Relaxed structures from a DFT study of interstitial Mg at the perfect basal screw dislocation in AlN (P63mc)

They can include metastable forms and reference structures, such as a clean host or a free molecule. Learned potentials proposed many of the starting structures, and made any amorphous part.

The host after the guest has left (288 Al and 288 N atoms), relaxed in r2SCAN:
576
Lattice="16.2484 -14.9327 1.5532 16.1962 14.9327 -1.5536 0 0 12.4276" pbc="T T T"
N 22.727 7.151 -0.668
Al 10.141 7.739 -0.606
Al 20.94 7.748 -0.49
N 20.945 9.653 -0.458
Al 12.003 10.149 -0.454
N 20.886 4.744 -0.398
Al 11.941 5.257 -0.39
N 11.934 7.157 -0.441
N 17.33 7.168 -0.379
Al 15.539 7.741 -0.366
N 15.549 9.634 -0.361
Al 17.341 10.238 -0.358
N 15.528 4.67 -0.293
Al 17.319 5.275 -0.317
N 17.348 12.132 -0.282
Al 15.562 12.715 -0.255
N 11.923 2.172 -0.169
N 17.291 2.187 -0.157
Al 15.512 2.775 -0.152
N 15.541 -0.318 0.103
Al 17.314 0.291 0.057
Al 11.959 0.268 0.156
N 3.775 2.19 0.199
Al 15.563 -2.215 0.266
N 21.013 -0.255 0.286
Al 29.047 2.756 0.251
N 11.97 -2.819 0.364
Al 20.992 -2.13 0.407
N 10.202 -0.327 0.355
N 25.4 2.083 0.438
Al 10.183 -2.214 0.51
Al 7.44 2.776 0.528
N 10.17 -5.284 0.641
Al 22.771 -4.652 0.623
N 22.798 -2.726 0.627
N 7.439 4.675 0.592
Al 25.442 5.244 0.658
Al 26.542 -2.474 0.793
Al 23.626 2.776 0.808
N 26.411 -5.276 0.913
Al 6.543 -4.689 0.932
N 26.593 -0.574 0.905
N 23.665 4.694 0.936
N 9.218 7.17 0.937
Al 23.642 7.739 0.857
N 6.532 -2.786 0.966
Al 9.223 5.26 0.954
Al 19.995 5.302 1.145
N 20.014 7.193 1.084
Al 12.852 7.717 1.127
N 12.869 9.602 1.124
Al 20.034 10.239 1.111
N 28.295 -2.91 1.18
Al 4.743 -2.213 1.178
N 9.176 2.171 1.234
N 12.842 4.669 1.192
N 18.203 4.7 1.248
Al 14.638 5.255 1.249
N 14.642 7.148 1.191
Al 18.226 7.763 1.169
N 18.235 9.656 1.189
Al 14.659 10.217 1.196
Al 6.487 0.311 1.313
N 19.938 2.208 1.281
N 14.666 12.109 1.28
Al 18.241 12.724 1.283
N 4.728 -0.313 1.385
Al 28.23 0.221 1.383
N 14.617 2.176 1.425
Al 12.832 2.772 1.37
Al 18.177 2.809 1.365
N 31.808 -0.32 1.467
Al 1.138 0.286 1.482
N 18.157 -0.327 1.648
Al 14.646 0.274 1.645
Al 19.872 0.316 1.598
N 14.655 -12.754 1.711
Al 18.241 -12.146 1.721
N 12.871 -0.323 1.727
N 14.663 -2.812 1.838
Al 18.256 -2.222 1.833
N 28.094 2.106 1.783
Al 4.681 2.796 1.794
N 18.254 -10.248 1.862
Al 14.652 -9.68 1.888
Al 20.045 -9.651 1.942
N 14.654 -7.783 1.938
Al 18.254 -7.175 1.946
N 18.266 -5.281 1.931
Al 14.661 -4.708 1.929
N 20.063 -2.8 1.942
Al 12.871 -2.219 1.888
Al 9.226 0.254 1.901
N 12.859 -10.284 1.973
N 20.051 -7.756 2.028
Al 12.856 -7.203 2.019
N 12.868 -5.306 2.018
Al 20.063 -4.686 2.004
N 6.437 2.166 1.951
Al 26.277 2.651 2.038
N 9.245 -2.795 2.11
Al 22.365 0.372 2.087
Al 6.504 5.261 2.133
N 9.25 -7.783 2.199
Al 23.671 -7.169 2.243
N 23.696 -5.24 2.222
Al 9.252 -4.697 2.206
N 26.335 4.579 2.183
Al 23.645 -2.301 2.261
Al 25.726 -0.836 2.378
N 22.626 2.206 2.434
N 22.719 7.175 2.436
N 7.461 -5.283 2.458
Al 25.504 -4.716 2.456
N 25.556 -2.768 2.478
Al 7.463 -2.204 2.507
N 23.968 -0.426 2.454
Al 22.708 5.279 2.468
Al 10.138 7.739 2.51
N 10.151 4.668 2.553
Al 20.93 7.766 2.615
N 20.943 9.662 2.649
N 3.833 -2.796 2.73
N 7.508 -0.307 2.718
N 20.906 4.71 2.692
Al 11.94 5.256 2.721
N 11.93 7.154 2.673
N 17.327 7.17 2.733
Al 15.537 7.746 2.746
Al 11.976 10.178 2.669
Al 29.129 -2.251 2.784
Al 10.148 2.778 2.775
Al 20.856 2.823 2.762
N 15.53 4.669 2.818
Al 17.317 5.278 2.798
N 15.545 9.639 2.753
Al 17.338 10.239 2.752
N 17.336 12.135 2.827
N 11.923 2.172 2.939
Al 15.546 12.717 2.855
N 29.104 -0.36 2.951
N 2.035 -0.31 3.009
Al 3.814 0.297 2.989
Al 30.873 0.265 3.029
N 17.303 2.185 2.956
Al 15.518 2.774 2.961
N 20.929 -0.288 3.134
N 15.541 -0.318 3.224
Al 17.314 0.288 3.19
N 17.34 -12.748 3.252
Al 15.547 -12.162 3.281
Al 11.96 0.269 3.266
N 3.772 2.189 3.305
Al 29.009 2.742 3.347
N 15.556 -10.266 3.426
Al 17.348 -9.664 3.425
N 17.354 -2.802 3.399
Al 15.559 -2.216 3.375
N 20.956 -10.237 3.496
Al 11.928 -9.711 3.548
N 17.352 -7.769 3.493
Al 15.554 -7.191 3.491
N 15.564 -5.295 3.484
Al 17.357 -4.697 3.475
N 11.968 -2.821 3.472
Al 20.973 -2.18 3.485
N 10.204 -0.326 3.462
N 11.939 -7.805 3.578
Al 20.958 -7.18 3.6
N 20.975 -5.284 3.578
Al 11.962 -4.713 3.574
Al 10.183 -2.212 3.616
Al 7.439 2.775 3.634
Al 10.15 -7.193 3.736
N 10.166 -5.293 3.747
N 25.244 2.186 3.724
N 7.436 4.674 3.698
N 22.759 -7.766 3.771
Al 22.763 -4.705 3.782
N 22.77 -2.805 3.81
Al 25.408 5.221 3.755
N 26.4 -5.279 4.036
Al 6.543 -4.688 4.034
N 26.425 -0.474 4.026
Al 23.484 2.821 4.015
N 23.585 4.69 4.028
N 9.22 7.154 4.048
Al 23.639 7.753 3.967
N 6.532 -2.786 4.071
Al 24.747 0.419 4.054
Al 9.223 5.251 4.063
N 20.022 7.183 4.185
Al 12.846 7.726 4.239
N 12.857 9.614 4.233
Al 20.033 10.246 4.218
N 28.252 -2.867 4.326
Al 26.488 -2.348 4.252
Al 4.742 -2.213 4.283
N 9.176 2.17 4.34
N 12.845 4.664 4.298
Al 20.009 5.292 4.252
N 14.638 7.149 4.299
Al 18.23 7.761 4.277
N 18.238 9.655 4.295
Al 14.648 10.223 4.308
Al 6.487 0.31 4.419
N 20 2.209 4.396
N 18.221 4.686 4.352
Al 14.638 5.255 4.358
N 14.651 12.121 4.395
Al 18.238 12.727 4.386
N 4.728 -0.314 4.49
Al 28.116 0.238 4.503
N 14.623 2.175 4.535
Al 12.837 2.769 4.478
Al 18.209 2.788 4.476
N 31.773 -0.319 4.567
Al 1.116 0.284 4.585
N 18.271 -0.299 4.743
Al 20.064 0.319 4.678
N 14.62 -12.766 4.81
Al 18.237 -12.15 4.828
N 12.874 -0.324 4.837
Al 14.649 0.275 4.76
N 14.663 -2.811 4.947
Al 18.265 -2.199 4.933
N 28.055 2.136 4.884
Al 4.679 2.793 4.9
N 18.253 -10.251 4.969
Al 14.641 -9.684 4.99
N 14.648 -7.786 5.043
N 18.265 -5.281 5.037
Al 14.659 -4.707 5.035
N 20.059 -2.786 5.035
Al 12.872 -2.22 4.996
Al 9.226 0.253 5.007
N 12.846 -10.294 5.073
Al 20.044 -9.655 5.051
N 20.05 -7.761 5.137
Al 12.851 -7.202 5.118
Al 18.253 -7.177 5.053
N 12.867 -5.306 5.12
Al 20.058 -4.686 5.106
N 6.436 2.164 5.056
N 9.246 -2.793 5.215
Al 26.276 2.757 5.201
Al 6.5 5.251 5.243
N 9.231 -7.8 5.301
N 23.689 -5.296 5.344
Al 9.253 -4.693 5.31
N 26.329 4.652 5.292
Al 23.67 -7.197 5.36
Al 23.742 -2.221 5.386
N 23.98 -0.35 5.48
N 22.723 7.186 5.546
N 7.46 -5.276 5.564
Al 25.488 -4.748 5.607
Al 7.463 -2.202 5.612
Al 22.701 5.296 5.604
Al 10.14 7.721 5.627
N 25.512 -2.859 5.71
N 22.633 2.198 5.728
N 10.153 4.66 5.661
Al 20.93 7.769 5.722
N 3.83 -2.792 5.835
N 7.509 -0.306 5.824
N 20.909 4.713 5.809
Al 11.943 5.249 5.828
N 11.934 7.142 5.78
N 17.331 7.164 5.837
N 20.943 9.664 5.753
Al 11.952 10.2 5.779
Al 29.114 -2.228 5.92
Al 10.15 2.773 5.882
Al 20.869 2.825 5.926
N 15.538 4.666 5.923
Al 17.328 5.27 5.904
Al 15.54 7.744 5.851
N 15.548 9.638 5.855
Al 17.34 10.24 5.857
N 17.34 12.136 5.931
N 11.926 2.169 6.045
Al 15.551 12.721 5.961
N 2.03 -0.308 6.105
N 29.045 -0.333 6.064
Al 3.811 0.297 6.091
Al 30.845 0.269 6.132
N 17.324 2.184 6.063
Al 15.533 2.77 6.067
N 15.575 -0.313 6.323
N 20.915 -0.315 6.332
Al 17.365 0.287 6.284
N 17.329 -12.75 6.354
Al 15.534 -12.165 6.377
Al 11.963 0.267 6.374
Al 22.586 0.396 6.377
N 3.769 2.188 6.41
Al 29.021 2.758 6.442
N 15.552 -10.268 6.525
Al 17.344 -9.665 6.528
N 17.364 -2.793 6.5
Al 15.569 -2.212 6.479
N 20.952 -10.242 6.604
Al 11.931 -9.687 6.647
N 17.35 -7.768 6.598
Al 15.553 -7.187 6.594
N 15.566 -5.29 6.588
Al 17.359 -4.691 6.58
N 11.97 -2.82 6.579
Al 20.965 -2.214 6.595
N 10.205 -0.326 6.57
N 11.942 -7.788 6.68
Al 20.957 -7.176 6.708
N 20.969 -5.273 6.683
Al 11.963 -4.713 6.679
Al 10.184 -2.212 6.723
Al 7.438 2.77 6.74
Al 10.148 -7.192 6.834
N 10.165 -5.291 6.847
N 25.337 2.19 6.789
N 7.434 4.665 6.805
N 22.75 -7.782 6.883
Al 22.764 -4.693 6.872
N 22.757 -2.79 6.868
Al 25.076 0.309 6.865
Al 25.43 5.274 6.874
Al 6.542 -4.681 7.141
N 23.626 4.725 7.138
Al 23.642 7.772 7.079
N 26.404 -5.321 7.162
N 6.531 -2.781 7.176
Al 23.588 2.852 7.209
Al 9.22 5.24 7.169
N 9.211 7.136 7.156
Al 26.437 -2.23 7.33
N 20.023 7.186 7.291
Al 12.848 7.729 7.337
N 12.862 9.617 7.329
Al 20.035 10.247 7.324
N 28.214 -2.843 7.438
Al 4.742 -2.209 7.388
N 9.176 2.168 7.447
N 12.849 4.657 7.404
Al 20.013 5.296 7.372
N 14.64 7.148 7.403
Al 18.231 7.76 7.382
N 18.241 9.653 7.398
Al 14.652 10.223 7.41
Al 6.485 0.31 7.526
N 20.001 2.199 7.535
N 18.226 4.684 7.462
Al 14.64 5.253 7.462
N 14.662 12.117 7.498
Al 18.244 12.729 7.489
N 4.726 -0.312 7.593
N 14.63 2.172 7.637
Al 12.842 2.764 7.583
Al 18.216 2.786 7.598
N 26.48 -0.391 7.698
N 31.785 -0.313 7.656
Al 1.124 0.288 7.682
Al 28.184 0.274 7.702
N 14.62 -12.763 7.911
Al 18.235 -12.148 7.929
N 12.886 -0.322 7.941
N 18.262 -0.305 7.872
Al 14.668 0.273 7.862
Al 20.035 0.311 7.883
Al 18.262 -2.201 8.048
N 28.132 2.177 8.003
Al 4.679 2.794 8.005
N 18.251 -10.25 8.073
Al 14.646 -9.676 8.091
N 14.653 -7.778 8.148
N 18.263 -5.276 8.144
Al 14.665 -4.702 8.141
N 14.672 -2.806 8.053
Al 12.877 -2.219 8.102
Al 9.224 0.251 8.114
N 12.852 -10.276 8.165
Al 20.042 -9.652 8.157
N 20.048 -7.757 8.244
Al 12.857 -7.191 8.222
Al 18.252 -7.172 8.159
N 12.871 -5.297 8.225
Al 20.057 -4.682 8.221
N 20.055 -2.782 8.154
N 23.752 -0.227 8.159
N 6.435 2.164 8.164
N 9.246 -2.79 8.32
Al 26.349 2.774 8.279
Al 6.499 5.252 8.348
N 9.238 -7.762 8.412
N 23.68 -5.297 8.437
Al 9.255 -4.69 8.415
Al 23.687 -2.174 8.425
N 26.363 4.676 8.383
Al 23.667 -7.196 8.463
N 22.722 7.205 8.648
N 7.461 -5.263 8.67
Al 25.474 -4.719 8.689
Al 7.462 -2.204 8.72
Al 22.717 5.317 8.709
Al 10.14 7.716 8.716
N 25.457 -2.828 8.788
N 22.668 2.229 8.815
N 10.152 4.66 8.769
Al 20.93 7.775 8.83
N 3.835 -2.791 8.94
N 7.507 -0.308 8.931
N 20.923 4.722 8.921
Al 11.943 5.246 8.93
N 11.935 7.137 8.879
N 17.333 7.164 8.942
N 20.941 9.669 8.86
Al 11.955 10.195 8.871
Al 29.124 -2.221 9.016
Al 10.149 2.773 8.989
N 15.536 4.665 9.028
Al 17.326 5.269 9.01
Al 15.543 7.741 8.953
N 15.556 9.633 8.955
Al 17.346 10.239 8.961
N 17.355 12.133 9.034
N 11.925 2.169 9.149
Al 20.908 2.824 9.055
Al 15.571 12.721 9.059
N 2.037 -0.305 9.207
N 29.158 -0.33 9.188
Al 3.816 0.298 9.197
Al 30.911 0.281 9.245
N 17.316 2.183 9.173
Al 15.53 2.769 9.173
N 15.577 -0.312 9.437
Al 17.37 0.289 9.411
N 17.334 -12.747 9.458
Al 15.542 -12.157 9.478
N 20.974 -0.285 9.488
Al 25.328 0.219 9.462
Al 11.961 0.267 9.476
N 3.772 2.189 9.517
N 15.555 -10.26 9.628
Al 17.348 -9.66 9.634
N 17.369 -2.789 9.617
Al 15.572 -2.21 9.591
Al 22.713 0.407 9.608
Al 29.062 2.777 9.559
N 20.95 -10.242 9.709
Al 11.955 -9.673 9.75
N 17.354 -7.764 9.706
Al 15.557 -7.183 9.701
N 15.569 -5.287 9.696
Al 17.363 -4.687 9.692
N 11.971 -2.816 9.683
Al 20.967 -2.182 9.71
N 10.203 -0.326 9.675
N 11.954 -7.775 9.785
Al 20.957 -7.171 9.815
N 20.966 -5.271 9.792
Al 11.967 -4.708 9.787
Al 10.184 -2.213 9.83
N 25.404 2.175 9.81
Al 7.439 2.775 9.849
Al 10.161 -7.172 9.943
N 22.741 -2.779 9.938
N 7.436 4.673 9.913
N 22.747 -7.784 9.988
N 10.17 -5.276 9.954
Al 22.758 -4.675 9.957
Al 25.46 5.295 9.965
N 26.406 -5.328 10.238
Al 23.649 2.891 10.249
N 23.681 4.774 10.204
Al 23.644 7.747 10.195
Al 6.543 -4.684 10.254
N 6.532 -2.783 10.286
Al 9.222 5.251 10.276
N 9.215 7.155 10.262
Al 26.439 -2.22 10.352
N 20.019 7.192 10.394
Al 12.853 7.716 10.432
N 12.875 9.599 10.417
Al 20.036 10.241 10.436
N 28.22 -2.849 10.535
Al 4.743 -2.212 10.497
N 12.844 4.664 10.512
Al 20.007 5.302 10.475
N 14.644 7.144 10.508
Al 18.23 7.762 10.488
N 18.239 9.655 10.507
Al 14.664 10.215 10.507
N 26.581 -0.369 10.64
Al 6.486 0.31 10.633
N 9.176 2.17 10.555
N 19.986 2.198 10.633
N 18.218 4.687 10.567
Al 14.639 5.252 10.566
N 14.691 12.107 10.592
Al 18.245 12.725 10.601
N 4.726 -0.313 10.702
N 14.617 2.175 10.74
Al 12.833 2.769 10.689
Al 18.215 2.785 10.702
N 31.822 -0.314 10.773
Al 1.147 0.291 10.794
Al 28.269 0.27 10.773
N 23.972 -0.285 10.939
N 14.657 -12.752 11.026
Al 18.238 -12.145 11.035
N 12.872 -0.322 11.045
N 18.292 -0.294 10.997
Al 14.648 0.275 10.961
Al 20.117 0.321 11.053
N 28.161 2.172 11.108
Al 4.681 2.795 11.113
N 18.252 -10.247 11.18
Al 14.659 -9.669 11.201
Al 14.663 -4.705 11.248
N 14.665 -2.81 11.157
Al 12.874 -2.219 11.209
Al 18.276 -2.191 11.164
Al 9.225 0.253 11.221
N 12.867 -10.262 11.278
Al 20.045 -9.651 11.264
N 14.658 -7.774 11.255
Al 12.861 -7.192 11.333
Al 18.257 -7.17 11.266
N 12.87 -5.298 11.335
N 18.272 -5.274 11.252
Al 20.067 -4.664 11.333
N 20.074 -2.762 11.279
N 6.436 2.165 11.272
Al 26.368 2.773 11.334
N 20.052 -7.757 11.353
N 9.245 -2.794 11.429
N 9.258 -7.745 11.516
N 23.665 -5.299 11.532
Al 9.254 -4.697 11.526
Al 23.695 -2.094 11.452
N 26.364 4.663 11.489
Al 6.503 5.259 11.458
Al 23.66 -7.195 11.563
Al 25.456 -4.751 11.74
N 22.676 2.466 11.745
N 7.46 -5.275 11.782
N 25.447 -2.88 11.789
Al 7.463 -2.205 11.829
Al 22.721 5.21 11.807
N 10.152 4.669 11.876
N 7.507 -0.307 12.038
N 3.836 -2.795 12.052
Al 29.168 -2.232 12.093
Al 25.444 0.257 12.082
Al 10.148 2.778 12.097
Al 20.93 2.833 12.105
N 2.041 -0.308 12.325
N 29.199 -0.344 12.281
Al 3.819 0.298 12.308
Al 30.936 0.282 12.353
N 17.346 -12.744 12.571
Al 15.554 -12.153 12.596
N 15.559 -10.258 12.742
Al 17.351 -9.66 12.743
N 17.357 -2.804 12.713
N 20.955 -10.239 12.816
N 17.355 -7.765 12.812
Al 15.556 -7.187 12.811
N 15.565 -5.292 12.804
Al 17.359 -4.696 12.794
Al 11.96 -9.682 12.866
N 11.957 -7.784 12.897
Al 20.963 -7.167 12.921
N 20.985 -5.266 12.898
Al 11.966 -4.712 12.896
N 22.756 -7.771 13.101
Al 10.163 -7.182 13.059
